Calculated properties

When Ir at the Si position (site 1 of 2) in silica [Ibam, no. 72] (1/12 substitution) is calculated with SCAN+rVV10, the total magnetic moment per cell is 0.998 μB and the maximum site-projected spin moment is 0.634 μB.
When neutral antisite Sb on the Fe sublattice in double perovskite Ca2FeSbO6 (simulation box of 40 atoms) is calculated with PBEsol (remark: not the ground state), the total magnetic moment per cell is 13.07 μB and the maximum site-projected spin moment is 3.611 μB.
When Sb at the Te position (site 3 of 7) in Cd7ZnSeTe7 [Cm, no. 8] (1/21 substitution) is calculated with r2SCAN (remark: doubtful: the moment doesn't fit the electron count, so bands are partly filled on this k-mesh), the total magnetic moment per cell is 0.556 μB and the maximum site-projected spin moment is 0.125 μB.
We ran r2SCAN on Bi at the Te position (4-fold site) in K6InTe4Cl [P63mc, no. 186] (1/16 substitution) and found that its total magnetic moment per cell is 1 μB and its maximum site-projected spin moment is 0.362 μB.